* Ni2(SeO3)F2 (#62): r2SCAN+U mass density 5.03 g/cm³, decomposition energy (negative if stable) -32 meV/atom